orthorhombic NiCo (Pnma), (0 1 0) surface plane, 7.9 Å thick / r²SCAN+rVV10 / net magnetic moment: 1.31 μB per atom
tetragonal AgScFr2Cl6 (I4/mmm), sulfur on the chlorine site (SCl), 1/18 substitution / r²SCAN / lattice constant a: 7.497 Å / lattice constant c: 10.43 Å / mean distance from the doped site to its 2 nearest neighbours: 2.512 Å / change in volume per atom: 0.196 %
orthorhombic Rh5Ba2Ge4 (Fmmm), neutral rhodium-on-germanium antisite (RhGe), relative to the pure elements, supercell of 33 atoms / PET-OMat-S (machine-learned potential) / formation energy: 1.95 eV
Cu3Ag6Pd3Sn4 (Cm) / optB88-vdW / density of states within about 0.4 eV of the Fermi level: 0.339 states/eV per atom